Simulation summary

compound	symmetry	system	theory	result
monoclinic HfO2	P21/c	interstitial C, charge +4	r2SCAN	Bader charge of O (mean over 4 atoms 1.4 Å from the defect's centre) -1.26 e; Bader charge of Hf (one atom 2.6 Å from the defect's centre) 2.62 e; Bader charge of Hf (mean over 2 atoms 2.7 Å from the defect's centre) 2.63 e; Bader charge of Hf (one atom 2.8 Å from the defect's centre) 2.65 e; Bader charge of O (mean over 2 atoms 2.9 Å from the defect's centre, the lower in value of 2 sorts there) -1.32 e; Bader charge of O (one atom 2.9 Å from the defect's centre, the higher in value of 2 sorts there) -1.27 e
CCHC(C)CO adsorbed on Ru(10-11)	-	-	rev-vdW-DF2	net Bader charge on the adsorbate -1.36 e; work function change on adsorption (one adsorbate per 0.93 nm²) 0.18 eV; highest harmonic wavenumber of the adsorbate 3042 cm-1